Simulation summary

Within HISS, P(C)-Mg(Si) in 4H-SiC (P63mc, hexagonal) (on the quasi-cubic site of C and the quasi-cubic site of Si, net spin 1 μB at charge 0 and 0 μB at charge -1) is found to have a mass-weighted displacement ΔQ between charge states 0 and -1 of 0.95 amu^½ Å and a max. atomic displacement, 0/-1 of 0.08 Å.
A Sb(La) center in hexagonal La2O3 (overall spin moment 0 μB when the defect charge is +2, 1 μB when it is +1, metastable arrangement when it is +1) was studied in HSE06 (remark: one charge is never the lowest (negative U)), where its mass-weighted displacement ΔQ between charge states +2 and +1 equals 7.65 amu^½ Å and its max. atomic displacement, +2/+1 equals 0.82 Å.
Within DD-r2SCAN, a Cu(Ge) center in argutite (GeO2) (spin magnetic moments of 4 and 3 μB in charge states +1 and 0, respectively) is found to have a mass-weighted displacement ΔQ between charge states +1 and 0 of 2.32 amu^½ Å and a max. atomic displacement, +1/0 of 0.19 Å.
Within HISS, a Ba(Zr) center in monoclinic ZrO2 (P21/c, monoclinic) (spin magnetic moments of 0 and 1 μB in charge states 0 and -1, respectively) (remark: one charge is never the lowest (negative U)) is found to have a mass-weighted displacement ΔQ between charge states 0 and -1 of 3.89 amu^½ Å and a max. atomic displacement, 0/-1 of 0.44 Å.
Within HSE06, interstitial O atom in the vicinity of the a-SiO2/a-InGaZnO4 interface (depth 4.7 Å in a-InGaZnO4 from interface 1, q = +2: 1 Ga, 1 In and 1 O neighbours, q = -2: 2 Ga and 2 In neighbours) (remark: one site in one model; a metastable level; its depth differs with its charge; this method missed its lab check; includes rebonding) is found to have a mass-weighted displacement ΔQ between charge states +2 and +1 of 17.8 amu^½ Å.
Within HSE06, Ga vacancy near the pseudomorphic In0.5Ga0.5As/InP(001) interface (8.1 Å deep in In0.5Ga0.5As, measured from interface 1, 4-fold coordinated by As) (remark: one site in one model; one charge is only metastable; the defect moves or rebonds away from this site; not converged with the cell's size; this method missed its lab check; includes rebonding) is found to have a mass-weighted displacement ΔQ between charge states +1 and -3 of 23.3 amu^½ Å.
Within r2SCAN, a Cr(Mg) center in periclase (MgO) (spin magnetic moments of 3 and 4 μB in charge states +1 and 0, respectively) is found to have a mass-weighted displacement ΔQ between charge states +1 and 0 of 1.61 amu^½ Å and a max. atomic displacement, +1/0 of 0.22 Å.
Within DD-r2SCAN, H(i)-V(As) in zincblende GaAs (F-43m, cubic) (total magnetization 0 μB (charge 0) and 1 μB (charge -1), defect in a metastable atomic configuration at charges 0 and -1) (remark: one charge is never the lowest (negative U)) is found to have a mass-weighted displacement ΔQ between charge states 0 and -1 of 5.19 amu^½ Å and a max. atomic displacement, 0/-1 of 0.55 Å.